Computed values

HfCo2B2 (I4/mmm), F substituting for B, 1 in 10 by hybrid DFT (HSE06) => average DOS within approximately ±0.4 eV of the Fermi level 0.281 states/eV per atom
Y4AuAl3 (P4/mmm), neutral Y vacancy (14-fold site), 32-atom cell by mBEEF => average DOS within approximately ±0.4 eV of the Fermi level 0.477 states/eV per atom
Cu<sub>7</sub>PdPt<sub>4</sub> (No. 164), Cd replacing Cu (site 1 of 4), dopant: Cd, 3.57% by HSE12s => average DOS within approximately ±0.4 eV of the Fermi level 0.278 states/eV per atom
Ru<sub>2</sub>YbGe<sub>2</sub> (No. 139), neutral vacancy on the Yb sublattice, 25-atom simulation cell by LAK => average DOS within approximately ±0.4 eV of the Fermi level 0.502 states/eV per atom
Ti4BN2 (Cmcm), Se substituting for B, 1 in 6 by OFR2 => average DOS within approximately ±0.4 eV of the Fermi level 0.439 states/eV per atom
Mn<sub>8</sub>Nb<sub>3</sub>Si (No. 156) by r²SCAN+rVV10 (remark: doubtful) => average DOS within approximately ±0.4 eV of the Fermi level 0.926 states/eV per atom, spin polarization near E<sub>F</sub> -7.47 %, largest atomic spin magnetic moment 2.635 μ_B
MgLa2Zn4Si3 (C222) by hybrid DFT (HSE06) => average DOS within approximately ±0.4 eV of the Fermi level 0.240 states/eV per atom
VMn2Zn (P4/mmm), neutral Zn-on-V antisite, 32-atom cell by SOGGA (remark: doubtful) => average DOS within approximately ±0.4 eV of the Fermi level 0.656 states/eV per atom, spin polarization near E<sub>F</sub> -20.84 %, net μ<sub>spin</sub> per cell 30.63 μ_B, largest atomic spin magnetic moment 2.758 μ_B
Zn<sub>8</sub>NbZr<sub>2</sub>Hf (No. 8), neutral vacancy on the Zr sublattice (next to 1 Nb, 12 Zn and 3 Zr), 36-atom simulation cell by DFT-PBEsol => average DOS within approximately ±0.4 eV of the Fermi level 0.804 states/eV per atom
PtLa<sub>2</sub>Ge<sub>3</sub> (No. 25), Ca replacing La (next to 8 Ge and 4 Pt), 1 of 8 replaced by BEEF-vdW => average DOS within approximately ±0.4 eV of the Fermi level 0.466 states/eV per atom
Bi<sub>2</sub>Ba<sub>5</sub>P (No. 2), Pb replacing Bi, 1 of 8 replaced by hybrid DFT (HSE06) => average DOS within approximately ±0.4 eV of the Fermi level 0.444 states/eV per atom
NiAs-type CuSn (No. 194) by AM05 => average DOS within approximately ±0.4 eV of the Fermi level 0.342 states/eV per atom
YMg<sub>15</sub> (No. 187), Li replacing Mg (site 5 of 5), 1 of 30 replaced by r²SCAN+SOC => average DOS within approximately ±0.4 eV of the Fermi level 0.453 states/eV per atom
Cu<sub>8</sub>SiGe (No. 83) by r²SCAN-L => average DOS within approximately ±0.4 eV of the Fermi level 0.266 states/eV per atom, E<sub>mix</sub> (ref. Cu<sub>4</sub>Ge and Cu<sub>4</sub>Si, both C2/m) 1.027 meV per atom
FeVMg<sub>6</sub>O<sub>8</sub> (No. 123), neutral vanadium-on-Mg antisite (site 1 of 3), 32-atom simulation cell by DFT-PBEsol => average DOS within approximately ±0.4 eV of the Fermi level 0.358 states/eV per atom, spin polarization near E<sub>F</sub> 12.52 %, net μ<sub>spin</sub> per cell 15.06 μ_B, largest atomic spin magnetic moment 3.151 μ_B
Ca3Au2Zn2Sb4 (P-3m1) by hybrid DFT (HSE06) => average DOS within approximately ±0.4 eV of the Fermi level 0.098 states/eV per atom